1. trigonal barium magnesium copper antimonide (Ba3Mg2Cu2Sb4) [P-3m1, No. 164]: SevenNet-l3i5+D3(BJ) (machine-learned potential) volume 29.7 Å³ per atom
2. monoclinic platinum cobalt nickel germanide (PtCo2NiGe4) [Pm, No. 6]: r2SCAN+rVV10 volume 13.8 Å³ per atom